First-principles data

PBEsol+DMFT at 600 K gives manganese titanium nitride (MnTi3N3) (space group P4/nmm, tetragonal) (double counting: following, bands: pbesol, kelvin: 600) a magnetic-ion character at the poorer band edge in DMFT, set to 0 if gapless or if a wide band determines the gap of 0.00 %. PBEsol+DMFT at 600 K with a fixed double counting gives Ti3Fe3Ir3Ga2Ge (space group Imm2, orthorhombic) (double counting: fixed, bands: pbesol, kelvin: 600) a magnetic-ion character at the poorer band edge in DMFT, set to 0 if gapless or if a wide band determines the gap of 0.00 %.